DFT results

r2SCAN gives a Zn atom (bonded to 5 O; to 4 O without the defect; 2.60 Å from the defect) at interstitial H (charge -1; as a hydroxyl; nearest metals Zn at 2.6 Å, Zn at 2.6 Å, In at 2.7 Å, Ga at 2.8 Å and Ga at 3.1 Å) in amorphous InGaZnO4 of low density (4.75 g/cm³) (remark: such values missed their lab check; a learned potential made the glass; metals trap two of the electrons, and in HSE06 such forms are almost never as stable as charge +1) a C_Q(⁶⁷Zn) of 21.5 MHz and a quadrupolar asymmetry of 0.05.